Calculated properties

## orthorhombic Hg4SeTe3 [Pmm2]
Stillinger-Weber (force field) results
V/N: 32.2 A^3/atom